{"formula": "cubic CaPt₄Ag", "sg": "F4̄3m", "xc": "r2SCAN", "lattice constant a [Å]": 7.537}